Calculated properties

Crystal & Symmetry & Method & Remark & Result & experiment \\
\hline
ZrSc$_{4}$N$_{4}$ & I4/m & PET-MAD-S 1.6 (machine-learned potential) & - & elastic stiffness c44 134.7 GPa; Hill-averaged Poisson ratio 0.182; polycrystalline P-wave velocity 8.685 km/s; isotropic aggregate V$_{S}$ 5.415 km/s; Debye temperature (elastic) 758.2 K & - \\
MoW2Pt12 & I4/m & PET-MAD-S 1.6 (machine-learned potential) & - & elastic stiffness c44 132.7 GPa; highest phonon frequency at q = 0 for the cell used in the calculation 179.0 cm-1; energy relative to the composition-weighted average of MoPt$_{4}$ and WPt$_{4}$ in their I4/m forms 0.486 meV per atom; Hill-averaged Poisson ratio 0.311; polycrystalline P-wave velocity 4.428 km/s; isotropic aggregate V$_{S}$ 2.317 km/s & - \\
Cu2CrS4 & P-42m & rVV10 & - & elastic stiffness c44 6.58 GPa; Hill-averaged Poisson ratio 0.287 & - \\
chalcopyrite BeSiAs2 & I-42d & MACE-MPA-0+D3(BJ) (machine-learned potential) & - & elastic stiffness c44 60.71 GPa; Hill-averaged Poisson ratio 0.282; polycrystalline P-wave velocity 5.986 km/s; isotropic aggregate V$_{S}$ 3.300 km/s; Debye temperature (elastic) 412.6 K & - \\
TiAu3Zn2 & P4/mmm & PET-OMat-S (machine-learned potential) & - & elastic stiffness c44 52.99 GPa; Hill-averaged Poisson ratio 0.385; polycrystalline P-wave velocity 3.466 km/s; isotropic aggregate V$_{S}$ 1.500 km/s; Debye temperature (elastic) 197.9 K & - \\
Cu$_{7}$Ag$_{2}$ & I4/mmm & MEAM (force field) & doubtful: it relaxed to a cell whose proportions differ from the given one's by over 8% & elastic stiffness c44 75.19 GPa; Hill-averaged Poisson ratio 0.331; polycrystalline P-wave velocity 4.648 km/s; isotropic aggregate V$_{S}$ 2.335 km/s; Debye temperature (elastic) 332.2 K & - \\
Al$_{5}$Ni$_{3}$PtRu & P4mm & PET-OMat-S (machine-learned potential) & - & elastic stiffness c44 103.4 GPa; Hill-averaged Poisson ratio 0.314; polycrystalline P-wave velocity 5.820 km/s; isotropic aggregate V$_{S}$ 3.033 km/s; Debye temperature (elastic) 430.9 K & - \\
AuCoS2 & R-3m & SevenNet-0 (machine-learned potential) & - & elastic stiffness c44 10.97 GPa; Hill-averaged Poisson ratio 0.409; polycrystalline P-wave velocity 4.123 km/s; isotropic aggregate V$_{S}$ 1.616 km/s; Debye temperature (elastic) 209.4 K & - \\
RhWTi$_{2}$ & P4/mmm & PET-OMat-S (machine-learned potential) & - & elastic stiffness c44 73.74 GPa; Hill-averaged Poisson ratio 0.332; polycrystalline P-wave velocity 5.279 km/s; isotropic aggregate V$_{S}$ 2.646 km/s; Debye temperature (elastic) 354.7 K & - \\
NbTa$_{2}$HfN$_{4}$ & P3m1 & PET-OMat-S (machine-learned potential) & - & elastic stiffness c44 152.9 GPa; Hill-averaged Poisson ratio 0.285; polycrystalline P-wave velocity 6.432 km/s; isotropic aggregate V$_{S}$ 3.527 km/s; Debye temperature (elastic) 526.6 K & - \\
Ga$_{5}$AgMg$_{4}$ & P4/mmm & PET-MAD-S 1.6 (machine-learned potential) & - & elastic stiffness c44 11.85 GPa; Hill-averaged Poisson ratio 0.356; polycrystalline P-wave velocity 4.053 km/s; isotropic aggregate V$_{S}$ 1.918 km/s; Debye temperature (elastic) 244.6 K & - \\
Ba3Al2SnO9 & P-3m1 & MACE-MPA-0 (machine-learned potential) & - & elastic stiffness c44 61.79 GPa; highest phonon frequency at q = 0 for the cell used in the calculation 610.3 cm-1; Hill-averaged Poisson ratio 0.280; polycrystalline P-wave velocity 5.984 km/s; isotropic aggregate V$_{S}$ 3.310 km/s; Debye temperature (elastic) 465.4 K & - \\
Bi$_{2}$Sb$_{4}$O$_{8}$BrCl & I4/mmm & SevenNet-0 (machine-learned potential) & - & elastic stiffness c44 6.65 GPa; Hill-averaged Poisson ratio 0.343; polycrystalline P-wave velocity 3.539 km/s; isotropic aggregate V$_{S}$ 1.730 km/s; Debye temperature (elastic) 224.2 K & - \\
hexagonal La2O3 & P-3m1 & r²SCAN & - & elastic stiffness c44 63.76 GPa; Hill-averaged Poisson ratio 0.343; polycrystalline P-wave velocity 5.214 km/s; isotropic aggregate V$_{S}$ 2.547 km/s; Debye temperature (elastic) 335.0 K & Debye temperature 433 K \\
Hf3ZrN4 & P63/mmc & SevenNet-0 (machine-learned potential) & - & elastic stiffness c44 117.8 GPa; Hill-averaged Poisson ratio 0.336 & - \\
In$_{5}$Ti$_{2}$Zr & I4/mmm & PET-OMat-S (machine-learned potential) & - & elastic stiffness c44 49.65 GPa; Hill-averaged Poisson ratio 0.274; polycrystalline P-wave velocity 4.280 km/s; isotropic aggregate V$_{S}$ 2.388 km/s; Debye temperature (elastic) 286.7 K & - \\
AgIrZrSc & F-43m & GGA-PBEsol & - & elastic stiffness c44 49.82 GPa; Hill-averaged Poisson ratio 0.390; polycrystalline P-wave velocity 4.423 km/s; isotropic aggregate V$_{S}$ 1.878 km/s; Debye temperature (elastic) 241.4 K & - \\
NiCa$_{6}$Sb$_{2}$ & P-62m & SevenNet-l3i5 (machine-learned potential) & - & elastic stiffness c44 15.43 GPa; Hill-averaged Poisson ratio 0.302; polycrystalline P-wave velocity 3.936 km/s; isotropic aggregate V$_{S}$ 2.096 km/s; Debye temperature (elastic) 223.1 K & - \\
CoCuLuP$_{2}$ & I-4m2 & MACE-MPA-0 (machine-learned potential) & - & elastic stiffness c44 67.59 GPa; Hill-averaged Poisson ratio 0.304; polycrystalline P-wave velocity 5.246 km/s; isotropic aggregate V$_{S}$ 2.785 km/s; Debye temperature (elastic) 385.8 K & - \\
HfCs$_{2}$Br$_{4}$ClI & I4mm & PET-OMat-S+D3(BJ) (machine-learned potential) & - & elastic stiffness c44 7.90 GPa; highest phonon frequency at q = 0 for the cell used in the calculation 284.6 cm-1; energy relative to the composition-weighted average of Cs$_{2}$HfBr$_{5}$I and Cs$_{2}$HfCl$_{5}$I in their I4mm forms 2.143 meV per atom; Hill-averaged Poisson ratio 0.280; polycrystalline P-wave velocity 2.041 km/s; isotropic aggregate V$_{S}$ 1.129 km/s & - \\
NiCoTaSi$_{3}$ & R3m & MACE-MPA-0 (machine-learned potential) & - & elastic stiffness c44 54.94 GPa; Hill-averaged Poisson ratio 0.358; polycrystalline P-wave velocity 5.811 km/s; isotropic aggregate V$_{S}$ 2.733 km/s; Debye temperature (elastic) 377.5 K & - \\
WTi2VC4 & R3m & PET-OMAD-S (machine-learned potential) & - & elastic stiffness c44 187.9 GPa; Hill-averaged Poisson ratio 0.259; polycrystalline P-wave velocity 7.768 km/s; isotropic aggregate V$_{S}$ 4.430 km/s; Debye temperature (elastic) 687.8 K & - \\
SnSi$_{3}$CGe$_{3}$ & R3m & PET-OMat-S (machine-learned potential) & - & elastic stiffness c44 45.86 GPa; Hill-averaged Poisson ratio 0.226; Vickers hardness predicted by an empirical model 7.905 GPa; polycrystalline P-wave velocity 5.800 km/s; isotropic aggregate V$_{S}$ 3.453 km/s; Debye temperature (elastic) 416.1 K & - \\
CaVB4 & P6/mmm & PET-MAD-S 1.6 (machine-learned potential) & - & elastic stiffness c44 164.5 GPa; Hill-averaged Poisson ratio 0.107; polycrystalline P-wave velocity 10.40 km/s; isotropic aggregate V$_{S}$ 6.898 km/s; Debye temperature (elastic) 1055 K & - \\
Sc3Ni2Ga & P4/mmm & PET-OMat-S (machine-learned potential) & - & elastic stiffness c44 53.16 GPa; Hill-averaged Poisson ratio 0.296; polycrystalline P-wave velocity 5.432 km/s; isotropic aggregate V$_{S}$ 2.923 km/s; Debye temperature (elastic) 378.5 K & - \\
Ti$_{2}$N & P-31m & MACE-MPA-0 (machine-learned potential) & - & elastic stiffness c44 91.51 GPa; Hill-averaged Poisson ratio 0.269; polycrystalline P-wave velocity 8.271 km/s; isotropic aggregate V$_{S}$ 4.651 km/s; Debye temperature (elastic) 666.6 K & - \\
ZnHgMg$_{2}$S$_{4}$ & P3m1 & PET-MAD-S 1.6+D3(BJ) (machine-learned potential) & - & elastic stiffness c44 16.87 GPa; Hill-averaged Poisson ratio 0.357; polycrystalline P-wave velocity 4.654 km/s; isotropic aggregate V$_{S}$ 2.192 km/s; Debye temperature (elastic) 260.6 K & - \\
MgRb$_{2}$I$_{4}$ & I4/mmm & HSE & - & elastic stiffness c44 3.35 GPa; Hill-averaged Poisson ratio 0.310; polycrystalline P-wave velocity 2.311 km/s; isotropic aggregate V$_{S}$ 1.214 km/s; Debye temperature (elastic) 114.1 K & - \\
AcLi$_{2}$RbSb$_{2}$ & C2/m & SevenNet-l3i5 (machine-learned potential) & - & elastic stiffness c44 9.55 GPa; Hill-averaged Poisson ratio 0.277; polycrystalline P-wave velocity 2.606 km/s; isotropic aggregate V$_{S}$ 1.448 km/s; Debye temperature (elastic) 150.2 K & - \\
ZnAg$_{2}$Sr & R3m & SevenNet-l3i5 (machine-learned potential) & - & elastic stiffness c44 12.31 GPa; Hill-averaged Poisson ratio 0.368; polycrystalline P-wave velocity 3.159 km/s; isotropic aggregate V$_{S}$ 1.445 km/s; Debye temperature (elastic) 166.3 K & - \\
chalcopyrite AlAgTe$_{2}$ & - & HSE & - & elastic stiffness c44 24.32 GPa; Hill-averaged Poisson ratio 0.325; polycrystalline P-wave velocity 3.629 km/s; isotropic aggregate V$_{S}$ 1.849 km/s; Debye temperature (elastic) 196.8 K & - \\
TiTa$_{6}$C$_{7}$ & R-3m & MACE-MPA-0 (machine-learned potential) & - & elastic stiffness c44 239.0 GPa; Hill-averaged Poisson ratio 0.252 & - \\